- Y4C7 in P21/c, #14: r²SCAN number of electrons in occupied 4d states per Y atom 1.7, EF-referenced center of mass of the occupied Y 4d partial DOS -3.19 eV, number of electrons in occupied 2p states per C atom 3.3, EF-referenced center of mass of the occupied C 2p partial DOS -4.07 eV
- Rb2CuMnSe4 in Fddd, #70: r2SCAN+rVV10 hull distance 59 meV atom⁻¹, crystal binding energy relative to isolated atoms 3.36 eV per atom, D_calc 4.45 g/cm^3
- La(SO4)Br in C2/m, #12: r²SCAN ⟨V_Bader⟩(La) 19.3 Å3, ⟨V_Bader⟩(S) 3.4 Å3, ⟨V_Bader⟩(Br) 35.0 Å3, ⟨V_Bader⟩(O) 15.7 Å3
- Y2PtZn in Fm-3m, #225: r²SCAN shortest Y–Pt bond length 3.04 angstrom, shortest Y–Zn bond length 3.04 angstrom
- barium zirconium selenide in Pnma, #62: r2SCAN+rVV10 avg. Bader charge (Ba) 1.45 e, avg. Bader charge (Zr) 2.06 e, avg. Bader charge (Se) -1.17 e
- Li2Hf(BO3)2 in P-3, #147: r2SCAN+rVV10 shifted to the HSE06 gap n(0) 1.70, ion-clamped dielectric constant 2.88, n(589 nm) 1.72, birefringence in the long-wavelength limit 0.059, double refraction for 589 nm light 0.061, Abbe number 59
- Pd2Au4Bi3 in C2/m, #12: r²SCAN Pd 4d partial density of states at the Fermi level per eV per Pd atom 0.20, Au 5d partial density of states at the Fermi level per eV per Au atom 0.071, Bi 6s partial density of states at the Fermi level per eV per Bi atom 0.032, Bi 6p partial density of states at the Fermi level per eV per Bi atom 0.50
- Ca3AuSn3Ge2 in P-62m, #189: r²SCAN number of electrons in occupied 4s states per Ge atom 1.6, EF-referenced center of mass of the occupied Ge 4s partial DOS -8.38 eV, number of electrons in occupied 4p states per Ge atom 3.4, EF-referenced center of mass of the occupied Ge 4p partial DOS -2.55 eV